At the r2SCAN+rVV10 level, Y6AsTe5 (space group C2/m) shows a mean Bader charge (Y) of 1.65 e, a mean Bader charge (As) of -2.27 e and a mean Bader charge (Te) of -1.52 e.
At the r2SCAN+U level, Br6Cs2LiPu (space group P-3m1) shows an energy above hull of 11 meV/atom and a density of 4.56 g/cm³.